First-principles data

| formula | case | theory | remark | adsorption energy E_ads (negative = exothermic) [eV] |
|---|---|---|---|---|
| WCl5 on GaN(0001) terminated by a 3:1 mix of NH2 and NH3 on the top Ga atoms | coverage 0.95 per nm², intact | RPBE-D3//r2SCAN+rVV10 | not checked against measurements; the slab has an unscreened polarization field; a bond of the surface opens | -0.90 |
| Zr(NMe2)4 adsorbed on bare hexagonal La2O3(0001) | coverage 0.83 per nm², intact | RPBE-D3//r2SCAN+rVV10 | not checked against measurements | -2.13 |